DFT results

SrZrAg2 (P4/mmm, tetragonal) | PET-OMat-S (machine-learned potential) | bulk modulus 53 GPa
MgGaAlS3Te (P1, triclinic) | PET-OMAD-S+D3(BJ) (machine-learned potential) | bulk modulus 41 GPa
BaAuF5 (P-1, triclinic) | DFT (PBEsol) | bulk modulus 15 GPa
Y2Ni6B (Fm-3m) | SevenNet-l3i5 (machine-learned potential) (remark: doubtful: the cell is unstable against strain in DFT) | bulk modulus 139 GPa
Ta3GaC (Cmcm, orthorhombic) | DFT (PBEsol) | bulk modulus 233 GPa
BaPd2Sn2 (C2/m) | MACE-MPA-0 (machine-learned potential) | bulk modulus 51 GPa
Y2FeZnC (P4/mmm) | HSE12s | bulk modulus 109 GPa
AgGeP (R3m, rhombohedral) | SOGGA | bulk modulus 68 GPa